Simulation summary

Task: estimate the r²SCAN result for orthorhombic Ti₄Mo₃Zn [Pmmm, No. 47].
Answer: nearest neighbours (Ti–Mo) 2.61 Å and nearest neighbours (Ti–Zn) 2.76 Å

Q: What does r2SCAN+rVV10 give for FeTaTe4 [C2/m]?
A: The nearest neighbours (Fe–Te) is 2.63 Å and the nearest neighbours (Ta–Te) is 2.66 Å.

Task: estimate the r²SCAN result for hexagonal SrFe₃Si₂ [P6₃/mmc, No. 194].
Answer: nearest neighbours (Fe–Si) 2.33 Å, nearest neighbours (Fe–Fe) 2.50 Å and nearest neighbours (Sr–Si) 3.24 Å

Q: What does r2SCAN+rVV10 give for monoclinic Rb₅KF₅ [C2/m, No. 12]?
A: The nearest neighbours (K–F) is 2.68 Å and the nearest neighbours (Rb–F) is 2.75 Å.